Simulation summary

Hg4Se3S (space group Amm2), at 3 GPa by r2SCAN meta-GGA → min. optical phonon freq. at Γ (imag. as negative) -27.67 cm⁻¹